Computed values

chlorine adatom layer on the CoAl(110) surface exposing both aluminum and cobalt, 0.91 nm² cell / r2SCAN+rVV10//rev-vdW-DF2 (remark: not checked against measurements; the energy of spin polarization is rev-vdW-DF2's; the slab's lower magnetic state isn't used) / E_f per adsorbate at 9.9 nm⁻² (average, referenced to Cl2(g)): -2.12 eV
adsorbed layer of B atoms on Rh(211), 1.07 nm² cell / rev-vdW-DF2 (remark: the surface itself rearranges) / average formation energy per adsorbate with respect to BH3 and H2 gases, 23.4 adsorbates/nm²: -1.51 eV
atomic F adlayer on Al-terminated RuAl(100), 1.07 nm² cell / optB88-vdW//rev-vdW-DF2 (remark: not checked against measurements; the surface itself rearranges; may be far too high, as forms that rebuild the surface were set aside) / E_f per adsorbate at 20.5 nm⁻² (average, referenced to F2(g)): -4.01 eV / E_f per adsorbate at 21.4 nm⁻² (average, referenced to F2(g)): -3.93 eV / E_f per adsorbate at 22.3 nm⁻² (average, referenced to F2(g)): -3.85 eV
atomic C adlayer on Al-terminated NiAl(100), 1.0 nm² cell / optB88-vdW//rev-vdW-DF2 (remark: not checked against measurements) / average formation energy per adsorbate with respect to CH4 and H2 gases, 1.0 adsorbates/nm²: 0.96 eV / average formation energy per adsorbate with respect to CH4 and H2 gases, 4.0 adsorbates/nm²: 1.27 eV / average formation energy per adsorbate with respect to CH4 and H2 gases, 6.0 adsorbates/nm²: 1.49 eV / average formation energy per adsorbate with respect to CH4 and H2 gases, 8.0 adsorbates/nm²: 1.58 eV / average formation energy per adsorbate with respect to CH4 and H2 gases, 12.1 adsorbates/nm²: 2.18 eV
ruthenium (10-15) surface with adsorbed Al(CH3), 1.35 nm² cell / r2SCAN+rVV10//rev-vdW-DF2 (remark: not checked against measurements; a forced packing, past saturation) / mean formation energy per adsorbate at 12.6 per nm², against Al(s), CH4(g) and H2(g): -0.82 eV
an adlayer of Me-amd on Al-terminated θ-CuAl2(001), 1.83 nm² cell, Me-amd: N,N'-dimethylacetamidinate / r2SCAN+rVV10//rev-vdW-DF2 (remark: not checked against measurements) / E_f/adsorbate (mean) at 0.5 per nm², gas references CH4, NH3 and H2: 2.89 eV / E_f/adsorbate (mean) at 1.1 per nm², gas references CH4, NH3 and H2: 2.90 eV / E_f/adsorbate (mean) at 1.6 per nm², gas references CH4, NH3 and H2: 2.95 eV / E_f/adsorbate (mean) at 2.2 per nm², gas references CH4, NH3 and H2: 3.04 eV / E_f/adsorbate (mean) at 2.7 per nm², gas references CH4, NH3 and H2: 3.11 eV / E_f/adsorbate (mean) at 3.3 per nm², gas references CH4, NH3 and H2: 3.30 eV
an adlayer of atomic W on W(110), 1.14 nm² cell / r2SCAN+rVV10//rev-vdW-DF2 (remark: not checked against measurements; at best metastable in rev-vdW-DF2; a forced packing, past saturation) / average formation energy per adsorbate at a coverage of 14.9 nm⁻², relative to bulk W: 0.35 eV
an adlayer of ScCp on Sc/Si-terminated ScSi(010) (axes c < a < b), 1.16 nm² cell / rev-vdW-DF2 (remark: not checked against measurements; lies above a mixture of thinner and denser layers in rev-vdW-DF2) / mean formation energy per adsorbate at 1.7 per nm², against Sc(s), CH4(g) and H2(g): 4.04 eV / mean formation energy per adsorbate at 2.6 per nm², against Sc(s), CH4(g) and H2(g): 3.93 eV
adsorbed layer of H atoms on Cu(111), 0.9 nm² cell / RPBE//rev-vdW-DF2 (remark: at best metastable in rev-vdW-DF2) / E_f per adsorbate at 20.0 nm⁻² (average, referenced to H2(g)): 0.18 eV / E_f per adsorbate at 22.2 nm⁻² (average, referenced to H2(g)): 0.29 eV
adlayer of (CH3)3CN on the Si-terminated (110) surface of Mo5Si3, 1.68 nm² cell / RPBE//rev-vdW-DF2 (remark: not checked against measurements; the surface itself rearranges; at best metastable in rev-vdW-DF2; a forced packing, past saturation) / E_f/adsorbate (mean) at 5.4 per nm², gas references CH4, NH3 and H2: 5.81 eV
atomic F adlayer on Si-terminated C49-TiSi2(021) (a < c < b), 1.36 nm² cell / optB88-vdW//rev-vdW-DF2 (remark: not checked against measurements; the surface itself rearranges; lies above a mixture of thinner and denser layers in rev-vdW-DF2; may be far too high, as forms that rebuild the surface were set aside) / E_f per adsorbate at 14.7 nm⁻² (average, referenced to F2(g)): -4.01 eV
an adlayer of OH on Co/Si-terminated CoSi2(110), 1.21 nm² cell / rev-vdW-DF2 (remark: not checked against measurements; the surface itself rearranges) / average formation energy per adsorbate with respect to H2O and H2 gases, 9.9 adsorbates/nm²: -0.92 eV / average formation energy per adsorbate with respect to H2O and H2 gases, 11.5 adsorbates/nm²: -0.91 eV
adlayer of (CH3)3CN on the Si-terminated (10-12) surface of NbSi2, 1.53 nm² cell / r2SCAN+rVV10//rev-vdW-DF2 (remark: not checked against measurements; the surface itself rearranges; at best metastable in rev-vdW-DF2; may be far too high, as forms that rebuild the surface were set aside) / E_f/adsorbate (mean) at 5.2 per nm², gas references CH4, NH3 and H2: 4.01 eV
atomic C adlayer on Al-terminated Al3Ta(110), 1.4 nm² cell / optB88-vdW//rev-vdW-DF2 (remark: not checked against measurements) / average formation energy per adsorbate with respect to CH4 and H2 gases, 0.7 adsorbates/nm²: 2.51 eV
an adlayer of N(CH3)2 on Mo(110), 1.12 nm² cell / RPBE//rev-vdW-DF2 (remark: a forced packing, past saturation) / E_f/adsorbate (mean) at 6.2 per nm², gas references CH4, NH3 and H2: 3.05 eV
adlayer of acac on Ni-terminated δ-Ni2Si(100) (axes b < a < c), 1.57 nm² cell, acac: acetylacetonate / rev-vdW-DF2 (remark: not checked against measurements; lies above a mixture of thinner and denser layers in rev-vdW-DF2) / E_f/adsorbate (mean) at 2.5 per nm², gas references CH4, H2O and H2: 4.27 eV
nickel (111) surface with adsorbed HCOO, 0.85 nm² cell / RPBE//rev-vdW-DF2 (remark: not checked against measurements; the surface itself rearranges; at best metastable in rev-vdW-DF2; a forced packing, past saturation) / E_f/adsorbate (mean) at 11.8 per nm², gas references H2O, CH4 and H2: 3.47 eV
atomic zirconium overlayer on ZrSi2(021) (Si termination, c < a < b), 0.92 nm² cell / r2SCAN+rVV10//rev-vdW-DF2 (remark: not checked against measurements; may be too high, as it was run without spin) / average formation energy per adsorbate at a coverage of 1.1 nm⁻², relative to bulk Zr: -0.54 eV
overlayer of NH2 on Si-terminated TiSi(210) (b < c < a setting), 0.97 nm² cell / optB88-vdW//rev-vdW-DF2 (remark: not checked against measurements; lies above a mixture of thinner and denser layers in rev-vdW-DF2) / average formation energy per adsorbate with respect to NH3 and H2 gases, 10.3 adsorbates/nm²: -0.35 eV
NH2 adlayer/β-Mo2N(001) (Mo/N-terminated), 1.08 nm² cell / rev-vdW-DF2 (remark: not checked against measurements) / average formation energy per adsorbate with respect to NH3 and H2 gases, 10.2 adsorbates/nm²: -0.82 eV / average formation energy per adsorbate with respect to NH3 and H2 gases, 11.1 adsorbates/nm²: -0.74 eV / average formation energy per adsorbate with respect to NH3 and H2 gases, 12.0 adsorbates/nm²: -0.62 eV
adlayer of NH2 on the Si-terminated (10-12) surface of TaSi2, 1.53 nm² cell / r2SCAN+rVV10//rev-vdW-DF2 (remark: not checked against measurements; the surface itself rearranges) / average formation energy per adsorbate with respect to NH3 and H2 gases, 5.9 adsorbates/nm²: -0.98 eV / average formation energy per adsorbate with respect to NH3 and H2 gases, 7.9 adsorbates/nm²: -0.92 eV / average formation energy per adsorbate with respect to NH3 and H2 gases, 9.8 adsorbates/nm²: -0.72 eV / average formation energy per adsorbate with respect to NH3 and H2 gases, 11.8 adsorbates/nm²: -0.60 eV / average formation energy per adsorbate with respect to NH3 and H2 gases, 15.7 adsorbates/nm²: -0.35 eV
overlayer of OH on the Si-terminated hexagonal MoSi2(10-11) surface, 1.07 nm² cell / optB88-vdW//rev-vdW-DF2 (remark: not checked against measurements) / average formation energy per adsorbate with respect to H2O and H2 gases, 0.9 adsorbates/nm²: -1.22 eV / average formation energy per adsorbate with respect to H2O and H2 gases, 9.4 adsorbates/nm²: -1.13 eV
SiH3(ads) on tetragonal WSi2(112), Si termination, 1.24 nm² cell / optB88-vdW//rev-vdW-DF2 (remark: not checked against measurements) / average formation energy per adsorbate with respect to SiH4 and H2 gases, 2.4 adsorbates/nm²: -0.82 eV / average formation energy per adsorbate with respect to SiH4 and H2 gases, 3.2 adsorbates/nm²: -0.81 eV / average formation energy per adsorbate with respect to SiH4 and H2 gases, 4.0 adsorbates/nm²: -0.78 eV / average formation energy per adsorbate with respect to SiH4 and H2 gases, 4.8 adsorbates/nm²: -0.75 eV / average formation energy per adsorbate with respect to SiH4 and H2 gases, 5.6 adsorbates/nm²: -0.65 eV / average formation energy per adsorbate with respect to SiH4 and H2 gases, 6.4 adsorbates/nm²: -0.55 eV
an adlayer of atomic N on Si-terminated PtSi(011) (axes b < a < c), 1.58 nm² cell / rev-vdW-DF2 (remark: not checked against measurements; the surface itself rearranges; may be far too high, as forms that rebuild the surface were set aside) / E_f per adsorbate at 0.6 nm⁻² (average, referenced to N2(g)): 0.70 eV